When the reaction Si-H* + BuSH → Si-SBu* + H2 (BuSH = butanethiol) on H-terminated 4H-SiC(0001) (one H per surface Si atom) (0.98 nm² supercell, gas pressure 10 Pa) is calculated with transition-state theory on optB88-vdW//r2SCAN+rVV10 (remark: r2SCAN+rVV10 missed its lab check on sticking probabilities; on the hexagonally stacked one of this polytype's two terraces), the common logarithm of the net per-site reaction rate in s⁻¹ at 150 °C, competition from other reactions ignored is -21.4, the common logarithm of the net per-site reaction rate in s⁻¹ at 250 °C, competition from other reactions ignored is -17.4, the common logarithm of the net per-site reaction rate in s⁻¹ at 350 °C, competition from other reactions ignored is -14.7 and the common logarithm of the net per-site reaction rate in s⁻¹ at 450 °C, competition from other reactions ignored is -12.7.
We ran ωB97M-V/C-PCM//B3LYP-D4 with no outer waters and a literature proton hydration energy on the aqueous half-reaction [CeF5(H2O)2]⁻ + e⁻ ⇌ [CeF5]²⁻ + 2 H2O (remark: the same calculation in ωB97M-V/SMD missed its lab check) and found that its E⁰ vs. standard hydrogen electrode is 0.04 V.
When a 4-layer stack of MoSe2 in AbA BcB CbC BcB stacking (sites lettered from the bottom, anions in capitals) is calculated with HSE06 on r2SCAN+rVV10 geometries (remark: not checked against measurements), the layer 1 character of the conduction-band minimum (bottom layer = 1) is 15 %, the layer 2 character of the conduction-band minimum (bottom layer = 1) is 34 %, the layer 3 character of the conduction-band minimum (bottom layer = 1) is 37 % and the layer 4 character of the conduction-band minimum (bottom layer = 1) is 15 %.
When F_O in orthorhombic Hf0.5Zr0.5O2 between TiN(111) electrodes with 5.6 extra O per nm² (at interface 2, 1.3 Å away from the last atomic plane of the electrode, bonded to 3×Ti and 1×Zr, 6.3×10¹³ cm⁻²) is calculated with LAK (remark: one site in one model), the ΔN_Bader of the electrode due to the defect (positive for electrons gained) is 0.47 and the net atomic charge of F from Bader analysis is -0.87 e.
We ran rev-vdW-DF2//r2SCAN+rVV10 on the reaction O(g) → O(surface) on initially clean Ru(10-10) after adsorption of 4.4 O atoms per nm² (0.92 nm² supercell) (remark: r2SCAN+rVV10 missed its lab check; r2SCAN+rVV10's magnetism here may be an artefact) and found that its mean differential reaction energy over the range from zero to this coverage is -6.01 eV.
When Ca2Cu (Pnma) (r2SCAN structure, axes b < a < c) is calculated with LAK (remark: without dispersion, so weakly bound layers or chains may lie too far apart), the ballistic conductance per unit area across the (111) plane is 0.412 ×10¹⁵ S/m².
When a Zr atom (bonded to 6 O at 2.03 to 2.29 Å and 1 H at 2.15 Å; bonded to the added H; 1.1 Å into the orthorhombic Hf0.5Zr0.5O2 from the interface) at interstitial H (charge -1; 0.4 Å into the amorphous SiO2 from the interface) in a stack of o-phase Hf0.5Zr0.5O2(100) on an amorphous SiO2 layer is calculated with HSE06 hybrid DFT (remark: one small model of the interface; the alloy is an ordered stand-in), the zirconium partial atomic charge (IAO scheme, ground state) is 1.60 e.
We ran transition-state theory on optB88-vdW//r2SCAN+rVV10 on MoCl5 adsorbed on (111)-oriented TiN terminated by a full monolayer of NH instead of the next plane of nitrogen (surface cell area 0.93 nm²) (remark: not checked against measurements; crowded by its periodic images; the adsorbed molecule is an ion) and found that its activation energy of non-dissociative desorption at 250 °C (Arrhenius) is 2.01 eV, its common logarithm of k_des in s⁻¹ for the molecularly adsorbed species leaving intact at 150 °C is -7.2, its common logarithm of k_des in s⁻¹ for the molecularly adsorbed species leaving intact at 250 °C is -2.5, its common logarithm of k_des in s⁻¹ for the molecularly adsorbed species leaving intact at 350 °C is 0.6 and its common logarithm of k_des in s⁻¹ for the molecularly adsorbed species leaving intact at 450 °C is 2.8.
We ran r2SCAN-D4//ωB97X-D3(BJ) on gaseous AlF3(py) (name: trifluoro(pyridine)aluminium) (remark: not checked against measurements) and found that its vertical ionization energy is 10.71 eV, its IP_ad is 10.51 eV, its vertical electron affinity is 0.74 eV, its EA_adiab is 1.24 eV and its vertical detachment energy (VDE) of the anion is 1.52 eV.
We ran HISS on O at an interstitial site in amorphous In-Ga oxide (In:Ga = 1:2 at. ratio) (site geometry at q = 0: peroxide, O(1)–Ga 1.88, 2.12 Å, O(2)–Ga 2.00, 2.01 Å, EF = EC, ½O2 reference) (remark: a learned potential made the glass; not checked against measurements, and a related check on crystals missed; a single hole may be bound too weakly; one site in one model; includes a lasting rearrangement of the glass) and found that its energy of formation for charge state -1 is -0.83 eV.
When ZnCl2 adsorbed on the amorphous InGaZnO4 surface carrying 6.9 OH per square nanometre (undissociated, 0.86 molecules/nm²) is calculated with r2SCAN+rVV10 (remark: one small patch, and a learned potential made the glass; the surface is metastable, as it has a lower form; a bond of the surface opens), the deformation energy of the substrate is 1.83 eV, the adsorbate preparation energy is 1.43 eV, the interaction energy (E_int) of the distorted fragments, adsorbate and surface is -5.48 eV, the adsorption energy contribution from nonlocal vdW correlation is -0.37 eV, the ΔZPE_ads is 0.03 eV and the top harmonic vibrational wavenumber of the adsorbate is 312 1/cm.
When missing O atom with 2 H atoms added, near the boundary of amorphous HfO2 on amorphous InGaZn4O7 (depth in a-InGaZn4O7 = 0.9 Å, relative to interface 2) is calculated with TASK (remark: one site in one model; one charge is only metastable; the glass itself may hold the carrier; includes a wider rearrangement of the stack; the same calculation in HSE06 missed its lab check), the thermodynamic transition level ε(+2/0) relative to the valence band maximum of amorphous InGaZn4O7 is 3.00 eV.